Compound; Space group; Case; Theory; Remark; Result
4H-SiC; #186; Mg_{Si}–Cl_{C} complex, 4H polytype, charge 0, spin 1/2, on the hexagonal site of C and the quasi-cubic site of Si, about C1 symmetry, nucleus: C with 4 Si at 1.83 to 1.90 Å, 1.83 Å from the atom with the most spin, the higher in isotropic coupling's size of 2 such; PBEsol on HSE06 geometries; -; "isotropic ¹³C hyperfine coupling a 27.2 MHz; axial ¹³C hyperfine coupling b (A∥ = a + 2b) 1.88 MHz; net spin on the atom (in its Voronoi cell) 0.030 electrons"
diamond (C); -; Be_{C} defect, charge 0, spin 1, about Cs symmetry, nucleus: C with 4 C at 1.50 to 1.55 Å, 1.5 Å from the atom with the most spin, mean of 2 alike, the lower in isotropic coupling's size of 2 such; r2SCAN on HSE06 geometries; in a test radical the isotropic part was over 25% off the all-electron value; "isotropic ¹³C hyperfine coupling a -3.32 MHz; axial ¹³C hyperfine coupling b (A∥ = a + 2b) 1.62 MHz"